DFT results

compound & symmetry & system & method & total magnetic moment per atom [μ_B/atom] \\
\hline
CsCl-type MnRh & - & (001) plane strained biaxially by +2%, remaining dimensions unchanged & GGA-PBE & 2.04 \\
FeNi$_{2}$Pt & Pmm2 & +1.5% uniaxial strain parallel to [100] & GGA-PBEsol & 1.18 \\